DFT results

With optB88-vdW, we obtain for tin(IV) sulfide (SnS₂) in P-3m1, #164 (1T polytype, shearing of (0001) planes in the [-1100] direction, other stresses allowed to relax) (remark: not checked against measurements; the indices depend on the axes' setting, which may be turned 180° about c from the usual one) an engineering shear strain at the peak stress of 12.2 %.